Simulation summary

am-InGaZnO<sub>4</sub>, O atom (of a hydroxyl; neighbours Zn at 2.05 Å (which has 4 O), Zn at 2.09 Å (5 O), In at 2.28 Å (6 O); H at 0.971 Å; 0.97 Å from the defect) at interstitial H (charge +1; as a hydroxyl; nearest metals Zn at 2.3 Å, Zn at 2.3 Å, Zn at 2.5 Å, In at 2.6 Å and Ga at 2.9 Å), spectrum broadened by 1 eV, photon energies calibrated using the experimental ZnO peak | r2SCAN with a full core hole (remark: not checked against measurements; a learned potential made the glass) | peak cross-section of the O K-edge absorption (1st of 2 peaks) 1.69 Mb | peak cross-section of the O K-edge absorption (2nd of 2 peaks) 0.49 Mb